Formula  Symmetry  Functional  Result
Bi2La7N2Si  I4/mmm  r2SCAN+rVV10  electrons per atom (filled shells, Bi 6s) 1.6; band centre from the Fermi level (filled shells, Bi 6s) -10.98 eV; electrons per atom (filled shells, Bi 6p) 3.8; band centre from the Fermi level (filled shells, Bi 6p) -2.53 eV; electrons per atom (filled shells, N 2p) 3.8; band centre from the Fermi level (filled shells, N 2p) -3.44 eV
Ca13Ir2  P-1  r²SCAN  electrons per atom (filled shells, Ir 5d) 9.0; band centre from the Fermi level (filled shells, Ir 5d) -2.09 eV
B2Cl8NaRb  R-3m  r2SCAN+rVV10  electrons per atom (filled shells, Rb 4p) 6.0; band centre from the valence band top (filled shells, Rb 4p) -8.88 eV; electrons per atom (filled shells, B 2p) 2.1; electrons per atom (filled shells, Cl 3p) 5.3; band centre from the valence band top (filled shells, Cl 3p) -1.74 eV
Pb2Sb2O7  Ima2  r²SCAN  electrons per atom (filled shells, Pb 6s) 1.9; band centre from the valence band top (filled shells, Pb 6s) -5.33 eV; electrons per atom (filled shells, Pb 6p) 0.9; band centre from the valence band top (filled shells, Pb 6p) -3.33 eV; electrons per atom (filled shells, Sb 5s) 0.7; band centre from the valence band top (filled shells, Sb 5s) -8.75 eV
AgLaSn  P63/mmc  r²SCAN  electrons per atom (filled shells, La 5d) 2.0; band centre from the Fermi level (filled shells, La 5d) -2.20 eV; electrons per atom (filled shells, La 4f) 0.2; band centre from the Fermi level (filled shells, La 4f) -1.49 eV; electrons per atom (filled shells, Ag 4d) 9.8; band centre from the Fermi level (filled shells, Ag 4d) -5.18 eV
CsNdTa2O7  P4/mmm  r²SCAN  electrons per atom (filled shells, Cs 5p) 6.0; band centre from the valence band top (filled shells, Cs 5p) -6.31 eV; electrons per atom (filled shells, Nd 5d) 1.1; band centre from the valence band top (filled shells, Nd 5d) -2.95 eV; electrons per atom (filled shells, Ta 5d) 2.4; band centre from the valence band top (filled shells, Ta 5d) -3.84 eV
AlGe3Sm2  Pnma  r²SCAN  electrons per atom (filled shells, Ge 4p) 2.9; band centre from the Fermi level (filled shells, Ge 4p) -3.05 eV
Ca3In4Mg4  Immm  r²SCAN  electrons per atom (filled shells, In 5s) 1.6; band centre from the Fermi level (filled shells, In 5s) -5.47 eV; electrons per atom (filled shells, In 5p) 3.4; band centre from the Fermi level (filled shells, In 5p) -1.58 eV
Rb2Cu2Si8O19  P21/m  r2SCAN+U  electrons per atom (filled shells, Rb 4p) 6.0; band centre from the valence band top (filled shells, Rb 4p) -8.76 eV; electrons per atom (filled shells, Cu 3d) 9.2; band centre from the valence band top (filled shells, Cu 3d) -2.93 eV; electrons per atom (filled shells, Si 3p) 0.9; band centre from the valence band top (filled shells, Si 3p) -5.27 eV
C2GeHf4  Cmcm  r²SCAN  electrons per atom (filled shells, Hf 5d) 2.9; electrons per atom (filled shells, Ge 4s) 1.3; band centre from the Fermi level (filled shells, Ge 4s) -9.30 eV; electrons per atom (filled shells, Ge 4p) 3.1; band centre from the Fermi level (filled shells, Ge 4p) -3.11 eV; electrons per atom (filled shells, C 2p) 3.4
AuSn3Sr  Cmmm  r²SCAN  electrons per atom (filled shells, Au 5d) 9.6; band centre from the Fermi level (filled shells, Au 5d) -5.53 eV; electrons per atom (filled shells, Sn 5s) 1.5; band centre from the Fermi level (filled shells, Sn 5s) -7.63 eV; electrons per atom (filled shells, Sn 5p) 2.9; band centre from the Fermi level (filled shells, Sn 5p) -3.08 eV
Rb2PbNp2Se6  C2/m  r2SCAN+rVV10  electrons per atom (filled shells, Np 5f) 3.9; band centre from the valence band top (filled shells, Np 5f) -0.83 eV; electrons per atom (filled shells, Se 4p) 4.6; band centre from the valence band top (filled shells, Se 4p) -1.75 eV
Ag2PtSr5  C2/c  r²SCAN  electrons per atom (filled shells, Pt 5d) 9.6; band centre from the Fermi level (filled shells, Pt 5d) -2.88 eV; electrons per atom (filled shells, Ag 4d) 9.9; band centre from the Fermi level (filled shells, Ag 4d) -4.92 eV
Ag2CaGa4  C2/m  r²SCAN  electrons per atom (filled shells, Ag 4d) 9.8; band centre from the Fermi level (filled shells, Ag 4d) -5.30 eV; electrons per atom (filled shells, Ga 4s) 1.2; band centre from the Fermi level (filled shells, Ga 4s) -6.44 eV; electrons per atom (filled shells, Ga 4p) 2.4; band centre from the Fermi level (filled shells, Ga 4p) -3.28 eV
C10H16N6O6  P21/c  r2SCAN+rVV10  electrons per atom (filled shells, N 2p) 2.8; band centre from the valence band top (filled shells, N 2p) -6.33 eV
CuPdTe3  P21/m  r2SCAN+rVV10  electrons per atom (filled shells, Te 5p) 4.2; band centre from the Fermi level (filled shells, Te 5p) -3.36 eV
C2SnV4Zn  P-6m2  r²SCAN  electrons per atom (filled shells, V 3d) 3.9; band centre from the Fermi level (filled shells, V 3d) -2.44 eV; electrons per atom (filled shells, Zn 3d) 10; band centre from the Fermi level (filled shells, Zn 3d) -6.93 eV; electrons per atom (filled shells, Sn 5s) 1.4; band centre from the Fermi level (filled shells, Sn 5s) -8.20 eV
CeNiSn3  Cmmm  r²SCAN  electrons per atom (filled shells, Ce 5d) 2.2; band centre from the Fermi level (filled shells, Ce 5d) -2.28 eV; electrons per atom (filled shells, Ce 4f) 1.2; band centre from the Fermi level (filled shells, Ce 4f) -0.44 eV; electrons per atom (filled shells, Ni 3d) 9.0; band centre from the Fermi level (filled shells, Ni 3d) -2.00 eV
Gd4InRh  F-43m  r²SCAN  electrons per atom (filled shells, In 5s) 1.1; band centre from the Fermi level (filled shells, In 5s) -5.60 eV; electrons per atom (filled shells, In 5p) 2.3; band centre from the Fermi level (filled shells, In 5p) -1.99 eV
Bi4O11V2  Cm  r²SCAN  electrons per atom (filled shells, O 2p) 4.9; band centre from the valence band top (filled shells, O 2p) -2.51 eV
Ag3Sc3Te8Ti  R-3m  r2SCAN+rVV10  electrons per atom (filled shells, Ag 4d) 9.9; band centre from the Fermi level (filled shells, Ag 4d) -4.26 eV; electrons per atom (filled shells, Sc 3d) 1.7; band centre from the Fermi level (filled shells, Sc 3d) -2.67 eV; electrons per atom (filled shells, Ti 3d) 2.6; band centre from the Fermi level (filled shells, Ti 3d) -2.62 eV
PTeY  Pnma  r²SCAN  electrons per atom (filled shells, Te 5p) 4.5; band centre from the Fermi level (filled shells, Te 5p) -2.76 eV
C16H14Cl2Cu2N2O2  P21/c  r2SCAN+rVV10  electrons per atom (filled shells, N 2p) 3.6; band centre from the valence band top (filled shells, N 2p) -5.30 eV; electrons per atom (filled shells, H 1s) 0.7; band centre from the valence band top (filled shells, H 1s) -6.32 eV; electrons per atom (filled shells, Cu 3d) 9.5; band centre from the valence band top (filled shells, Cu 3d) -1.39 eV
baghdadite (Ca3O9Si2Zr)  -  r²SCAN  electrons per atom (filled shells, Zr 4d) 1.8; band centre from the valence band top (filled shells, Zr 4d) -2.69 eV; electrons per atom (filled shells, Si 3p) 0.9; band centre from the valence band top (filled shells, Si 3p) -3.76 eV; electrons per atom (filled shells, O 2p) 5.2; band centre from the valence band top (filled shells, O 2p) -2.00 eV
Ge4InIrY4  C2/m  r²SCAN  electrons per atom (filled shells, In 5p) 2.1; band centre from the Fermi level (filled shells, In 5p) -3.26 eV; electrons per atom (filled shells, Ge 4s) 1.3; band centre from the Fermi level (filled shells, Ge 4s) -9.14 eV; electrons per atom (filled shells, Ge 4p) 2.9; band centre from the Fermi level (filled shells, Ge 4p) -3.18 eV
Ag2Cl6MnSn  R-3  r2SCAN+U+rVV10  electrons per atom (filled shells, Ag 4d) 9.9; band centre from the valence band top (filled shells, Ag 4d) -1.91 eV; electrons per atom (filled shells, Mn 3d) 5.2; band centre from the valence band top (filled shells, Mn 3d) -3.38 eV; electrons per atom (filled shells, Sn 5s) 2.0; band centre from the valence band top (filled shells, Sn 5s) -4.72 eV
C11H19NO6  P21  r2SCAN+rVV10  electrons per atom (filled shells, C 2p) 2.7; band centre from the valence band top (filled shells, C 2p) -4.48 eV; electrons per atom (filled shells, H 1s) 0.7; band centre from the valence band top (filled shells, H 1s) -4.79 eV; electrons per atom (filled shells, O 2p) 4.4; band centre from the valence band top (filled shells, O 2p) -3.25 eV
CsVO3 (cesium metavanadate)  Pbcm  r²SCAN  electrons per atom (filled shells, Cs 5p) 6.0; band centre from the valence band top (filled shells, Cs 5p) -5.81 eV; electrons per atom (filled shells, V 3d) 3.0; band centre from the valence band top (filled shells, V 3d) -2.65 eV; electrons per atom (filled shells, O 2p) 4.8; band centre from the valence band top (filled shells, O 2p) -1.69 eV
CoHf2Si2  C2/m  r²SCAN  electrons per atom (filled shells, Hf 5d) 3.2; band centre from the Fermi level (filled shells, Hf 5d) -2.68 eV; electrons per atom (filled shells, Co 3d) 8.0; band centre from the Fermi level (filled shells, Co 3d) -2.32 eV; electrons per atom (filled shells, Si 3p) 3.0; band centre from the Fermi level (filled shells, Si 3p) -3.89 eV
GeNi4V  C2/m  r²SCAN  electrons per atom (filled shells, V 3d) 4.0; band centre from the Fermi level (filled shells, V 3d) -2.41 eV; electrons per atom (filled shells, Ni 3d) 8.9; band centre from the Fermi level (filled shells, Ni 3d) -2.16 eV; electrons per atom (filled shells, Ge 4s) 1.4; band centre from the Fermi level (filled shells, Ge 4s) -10.26 eV
In3RhSc8  P63mc  r²SCAN  electrons per atom (filled shells, In 5p) 2.9; band centre from the Fermi level (filled shells, In 5p) -1.93 eV
NiO6OsRa  P312  r2SCAN+U  electrons per atom (filled shells, Ni 3d) 8.2; band centre from the valence band top (filled shells, Ni 3d) -2.63 eV; electrons per atom (filled shells, Os 5d) 4.6; band centre from the valence band top (filled shells, Os 5d) -6.13 eV; electrons per atom (filled shells, O 2p) 4.9; band centre from the valence band top (filled shells, O 2p) -2.99 eV